First-principles data

With vdW-DF2, we obtain for ZnGa2S4 (I-42m, #121) (remark: doubtful: it includes the strain energy of another functional's geometry) a ΔE relative to I-4 of 7.45 meV atom⁻¹.
Calculations on LiH2N (Pccn) with PBE+D3(BJ) yield a ΔE relative to I-4 of 20.33 meV atom⁻¹.